Computed values

Crystal & Space group & Functional & Result \\
\hline
AgCuLu$_{2}$Pb$_{2}$ & P3m1, #156 & DFT-r2SCAN & volume 22.7 Å^3/atom \\
RbK3S4 & P-3m1 & r2SCAN+rVV10 & ΔE$_{f}$ -1.11 eV atom⁻¹ \\